Simulation summary

| Formula | Symmetry | Functional | Result |
|---|---|---|---|
| Mn1 O4 Sb1 | No. 60 | r2SCAN+U | electron effective mass along [100] 1.6 m₀; electron effective mass m_e* along the c direction 1.6 m₀; conduction-band effective mass along b 3.0 m₀ |
| europium thiosilicate (Eu2SiS4) | No. 4 | r2SCAN | electron effective mass at 4° from the c axis 0.44 m₀; conduction-band effective mass along b 0.86 m₀; effective mass of conduction electrons along a direction inclined 4° to the reciprocal lattice vector a* 1.3 m₀ |
| C12H10Cl2N2 | No. 14 | r2SCAN+rVV10 | effective electron mass at 2° to the ab-plane normal 2.3 m₀; conduction-band effective mass along b 5.4 m₀; electron mass 2° off the a-axis 14 m₀ |
| Rb3Ba2UTe6 | C2/m | r2SCAN+rVV10 | electron mass 2° off the a-axis 2.3 m₀; conduction-band effective mass along b 8.3 m₀; effective electron mass at 2° to the ab-plane normal 18 m₀ |
| BeCl2·4H2O | No. 14 | r2SCAN+rVV10 | effective mass m_n* for electrons 2° away from [101] 0.46 m₀; electron effective mass perpendicular to that direction 0.48 m₀ |
| F8 Hg1 Na2 Y1 | No. 2 | r2SCAN | electron effective mass along [100] 22 m₀ |
| C12H15BN2 | P21/m | r2SCAN+rVV10 | effective mass m_n* for electrons 9° away from [101] 1.6 m₀; conduction-band effective mass along b 3.2 m₀; effective mass m_n* for electrons 5° away from [10−1] 6.0 m₀ |
| Al1 F6 K2 Rb1 | No. 14 | r2SCAN | conduction-band effective mass along b 0.56 m₀; electron effective mass perpendicular to that direction 0.55 m₀ |